Computed values

Calculations on In2At3 (I4_1/amd, tetragonal) with HSE03 (remark: doubtful: the k-mesh, or the interpolation on it, may be too coarse) yield a near-Fermi-level density of states (DOS, window half-width ≈ 0.2 eV) of 0.076 states/eV per atom. Calculations on α-P4S5 with r2SCAN+D3(BJ) yield a lattice parameter along the a axis of 6.348 angstrom, a cell length b of 10.88 angstrom, a cell parameter along the c axis of 6.645 angstrom, a calculated density of 2.208 g/cm3, an average nearest-neighbor distance of 2.064 angstrom and a conventional unit cell angle β of 111.3 degrees. Experimentally, it has a density of 2.17 g/cm³ (α, 298 K, monoclinic). Calculations on TaMoCo2 (Pmmm) with MACE-MPA-0 (machine-learned potential) (remark: without LO-TO splitting) yield a highest Γ-point phonon frequency of 215 cm-1. With r2SCAN+D4, we obtain for Se2I (C2/m, monoclinic) (remark: doubtful: it includes the strain energy of another functional's geometry) a heat of formation of -0.06 eV per atom. Calculations on the Mn-In-Al compound MnInAl2 (I4/mmm, tetragonal) with PBEsol yield a net magnetic moment μ of 0.48 μB per atom. With PBEsol, we obtain for Cd5HgSSe5 (R3, rhombohedral) a volume of 27.6 Å³/atom. With r2SCAN, we obtain for B7N5P2 (I-4m2, tetragonal) (P = 10 GPa) a lowest zone-centre optic mode frequency (negative when imaginary) of 221.9 cm-1, a direction-averaged lattice contribution to the thermal conductivity at 300 K of 220.3 W/m·K, a lattice thermal conductivity perpendicular to the c axis at 300 K of 266.9 W/m·K and an isotropic average of the lattice thermal conductivity tensor at 300 K in the absence of isotopic disorder of 250.9 W/m·K. Calculations on MgCd2PbSSe3 (Pm, monoclinic) with B3PW91 yield a volume of 29.4 Å³/atom.